formula, space group, theory, result
MgPd6Sb2, P-62m, r2SCAN, palladium 4d density of states at the Fermi energy per eV per palladium atom 0.22; antimony 5s density of states at the Fermi energy per eV per antimony atom 0.095; antimony 5p density of states at the Fermi energy per eV per antimony atom 0.33
Ag6SbF12, No. 148, r2SCAN, silver 4d density of states at the Fermi energy per eV per silver atom 0.76; antimony 5s density of states at the Fermi energy per eV per antimony atom 0.006; antimony 5p density of states at the Fermi energy per eV per antimony atom 0.005; fluorine 2p density of states at the Fermi energy per eV per fluorine atom 0.15
LaMg6Zn6, Immm, r2SCAN, lanthanum 5d density of states at the Fermi energy per eV per lanthanum atom 0.76; lanthanum 4f density of states at the Fermi energy per eV per lanthanum atom 0.090; zinc 3d density of states at the Fermi energy per eV per zinc atom 0.005
silver palladium telluride (AgPdTe2), No. 51, r2SCAN, silver 4d density of states at the Fermi energy per eV per silver atom 0.095; palladium 4d density of states at the Fermi energy per eV per palladium atom 0.39; tellurium 5s density of states at the Fermi energy per eV per tellurium atom 0.025; tellurium 5p density of states at the Fermi energy per eV per tellurium atom 0.63